First-principles data

Task: estimate the RPBE ΔSCF on r2SCAN+rVV10 geometries result for a C atom (bonded to 2 H, C and I) of intact adsorbed EtI on pristine Cu(111) (1.14 nm⁻² coverage) (remark: not checked against measurements).
Answer: core-level C 1s binding-energy shift (relative to C bonded to 2 H, C and I in gaseous EtI, after adding the adsorbate-free surface's work function) -2.59 eV

Q: What does transition-state theory on r2SCAN+rVV10 give for (2,4-dimethylpentadienyl)(ethylcyclopentadienyl)ruthenium adsorbed on a full inhibitor layer of ethanol (bound by EtOH → C2H5O* + ½ H2; 6.7 per nm²), less one molecule per cell, on pristine TiN(100) (1.78 nm² surface unit cell, gas-phase pressure of 10 Pa) (remark: not checked against measurements; with estimated vibrations)?
A: The log10(equilibrium coverage) of the molecularly adsorbed species at 250 °C, as a fraction of sites and with reactions neglected is -9.0.

Task: estimate the LC-ωPBE-D3(BJ)/SMD//B3LYP-D4 with no outer waters result for the aqueous half-reaction [SeO2(OH)2] + 2 H⁺ + 2 e⁻ ⇌ [SeO(OH)2] + H2O (remark: the same calculation in ωB97M-V/SMD missed its lab check; the method's mean absolute error on like measurements is 0.44 V).
Answer: standard reduction potential E° versus the standard hydrogen electrode 1.19 V

Q: What does LDA on r2SCAN+rVV10 geometries give for the (10-10)-plane 180° domain wall of wz-Al0.926Sc0.037B0.037N (zigzag inversion domain boundary (IDB*), single random configuration of 216 sites) (remark: not checked against measurements)?
A: The DW energy is 249 mJ/m² and the mean DW migration barrier, planar wall, per step is 504 mJ/m².

Q: What does PBE0-D3(BJ)//ωB97X-D3(BJ) give for the gas-phase formation of Mo(SiH3)Cl3 and HCl from MoCl4 and SiH4 by silylation (remark: not checked against measurements)?
A: The ΔH‡(298 K) relative to separated reactants on the triplet surface is 112.5 kJ/mol.

Task: estimate the RPBE + dilute-defect thermodynamics result for RuSi (Pm-3m) (0.2 at.% excess Ru) (remark: the same calculation in r2SCAN missed its lab check on diffusion in compounds; a lower path may exist).
Answer: Q_eff (300 °C, Ru interstitial, formation + migration) 7.37 eV and Q_eff (300 °C, Si interstitial, formation + migration) 6.60 eV

Task: estimate the ωB97M-V/SMD//B3LYP-D4 result for the NbO(OH)2-NHNbO(OH)2 + H3PO4 reaction in water (Nb–N cleavage, cluster model of an oxidized Nb nitride surface) (explicit solvation by 3 further H2O, 1 mol dm⁻³ etchant, mechanism in which the metal first coordinates the new ligand) (remark: this method missed its lab check; includes the metal's uptake of water; the metal may hold too few waters; forms with a further bridge, which can be much lower, were left out).
Answer: electronic energy of the third intermediate relative to the separated reactants (with the bond whole and a new group other than water on the metal) -182.0 kJ/mol, electronic energy of the fourth transition structure (breaking of the Nb–N bond) measured from the reactants at infinite separation -153.8 kJ/mol and electronic energy of the product complex relative to the isolated reactants -220.5 kJ/mol

Task: estimate the PBEsol result for wurtzite AlN co-doped with Li (8.33% of cation sites) and Hf (16.7% of cation sites) (fully relaxed, single Al36Hf8Li4N48 SQS, single domain) (remark: not checked against measurements).
Answer: C11 291 GPa, C12 126 GPa, C13 118 GPa, C33 210 GPa and C44 89 GPa